DFT results

Compound & Space group & System & Theory & Remark & Density of states within about 0.4 eV of the Fermi level [states/eV per atom] & Spin polarisation near the Fermi level [%] \\
\hline
Ti2VHfO8 & Cmmm & in the unit cell of HfNbTi2O8 & TPSS & doubtful & 0.244 & 96.82 \\